Within DFT (LDA), AgPtCuAl (P4/mmm) (2/2 superlattice) is found to have a ΔEf of -0.40 eV atom⁻¹. A sheet of WSe2 (two layers, parallel, Se over Se) was studied in rev-vdW-DF2, where its cell length a equals 3.300 Å, its mean nearest-neighbour distance equals 2.544 Å, its height difference Δz between the highest and lowest atoms equals 10.55 Å and its distance between the centres of the two layers equals 7.178 Å. Within PET-OMat-S+D3(BJ) (machine-learned potential), a nanosheet of indium monosulfide (two monolayers stacked with a 180° twist, sulfur above sulfur) is found to have an interlayer binding energy Eb of the two sheets of 0.171 J m-2. Within SevenNet-0 (machine-learned potential), ordered Zn0.5Cd0.5O (P-4m2) is found to have a volume per atom of 14.6 A^3/atom.